1. CuInP2S6-type monolayer of CuInP2Se6, at -4% biaxial strain, relaxed from a polar start, dipole pointing down: LDA (remark: the same calculation in r2SCAN+rVV10 missed its lab check; it has no polar well) vertical position of the mobile cation relative to the layer centre (positive up) 0.001 angstrom
2. CuInP2S6-type monolayer of CuAlP2Se6, polarization up, relaxed from polar initial positions: LDA (remark: the same calculation in r2SCAN+rVV10 missed its lab check; another form is lower than the polar one) vertical position of the mobile cation relative to the layer centre (positive up) 1.062 angstrom